Computed values

1. V₃MoO₆ (space group R3, rhombohedral): DFT-HSE06 energy of formation -2.48 eV/atom